Simulation summary

Stillinger-Weber (force field) gives CdZn2Te3 (space group I-4m2) (+3% shear strain between [001] and [110]) an E(ε) − E(0) of 1.873 meV/atom and a shear stress of 0.695 GPa.
MACE-MPA-0 (machine-learned potential) predicts that ScInO$_3$ (space group R$\bar{3}$, rhombohedral) (biaxially strained by -1% in the (0001) plane) has an E(ε) − E(0) of 2.541 meV/atom and an average of the two in-plane principal stresses (tension taken as positive) of -3.042 GPa.